Simulation summary

formula, symmetry, case, theory, remark, isotropic part of the ²⁹Si hyperfine tensor [MHz], anisotropic ²⁹Si hyperfine constant b (A∥ = a + 2b) [MHz]
β-Si3N4, P63/m, "interstitial Au, charge -2, spin 1/2, about Cs symmetry, nucleus: Si with 4 N at 1.74 to 1.79 Å, 2.92 Å from the atom with the most spin", PBEsol on HSE06 geometries, this charge is never the stable one; the isotropic part lacks core polarization, -10.6, -0.73
4H-silicon carbide, #186, "defect pair of Ti substituting for Si and a Si monovacancy, 4H polytype, charge -2, spin 1, on the hexagonal site of Si and the quasi-cubic site of Si, about Cs symmetry, nucleus: Si with 4 C at 1.83 to 1.91 Å, 1.83 Å from the atom with the most spin, mean of 2 alike, the highest in isotropic coupling's size of 3 such", HSE06 hybrid DFT, the isotropic part lacks core polarization, 13.0, 0.13
diamond cubic silicon, #227, "defect pair of Ge at a substitutional site and a Co interstitial defect, charge +1, spin 1, about C2v symmetry, nucleus: Si with 4 Si at 2.36 to 2.39 Å and 1 Co at 2.75 Å, 2.75 Å from the atom with the most spin, mean of 4 alike", DD-PBE0 on HSE06 geometries, the isotropic part lacks core polarization, -8.13, -1.30
α-quartz silicon dioxide, -, "defect pair of C substituting for O and N substituting for O, charge 0, spin 1/2, about C1 symmetry, nucleus: Si with 3 O at 1.61 to 1.63 Å and 1 N at 1.76 Å, 2.94 Å from the atom with the most spin", r2SCAN on HSE06 geometries, the isotropic part lacks core polarization, -9.03, -2.39